DFT results

Task: estimate the HSE06 result for a tetragonal Hf-Au compound Hf2Au3(100) slab [P4/nmm, tetragonal] (film thickness 3.5 Å).
Answer: N(E) within ~0.2 eV of EF 0.618 states/eV per atom